SevenNet-0 (machine-learned potential) gives HfGe$_{2}$Si$_{3}$N$_{8}$ in C2 a bulk modulus of 160 GPa.

PBEsol gives CdZnTe$_{2}$ in P$\bar{4}$m2 (cell parameters taken from HgZnTe$_{2}$) a bulk modulus of 44 GPa.